Calculated properties

Calculations on Cs2NaGdH6 (space group Fm-3m) with r2SCAN meta-GGA (remark: the magnetic order is undecided) yield a max. atomic moment of 6.84 Bohr magnetons, a μ_0M_s of 0.00 T and a ferromagnetic stabilization energy relative to the lowest competing magnetic order of -0.3 meV per magnetic atom.
Calculations on RbGd2AlTa2O10 (space group C2/c) with r2SCAN+rVV10 yield a max. atomic moment of 6.86 Bohr magnetons, a μ_0M_s of 0.00 T and a ferromagnetic stabilization energy relative to the lowest competing magnetic order of -1.8 meV per magnetic atom.